Simulation summary

r2SCAN+rVV10 run on a Si dangling bond (backed by three O) near the interface of SiO2 on Si(001), 3.1 Å into the amorphous SiO2 from interface 1, total charge 0, reaction: Si• + H2O → Si-OH + H (remark: one path at one site in one model; the bonds that change differ from those named; the released atom ends up bonded, not free; not checked against measurements) finished: transition-state energy, E_TS, with the bare neutral dangling bond and H2O in the gas phase as the energy zero = -0.38 eV, final-state energy relative to the isolated neutral dangling bond and gas-phase H2O = -1.92 eV